DFT results

At the r2SCAN meta-GGA level, Al4FeMn3 in P4/mmm (remark: doubtful: it relaxed to a cell whose proportions differ from the given one's by over 8%; without LO-TO splitting) shows an ω_max(Γ) of 345 cm⁻¹.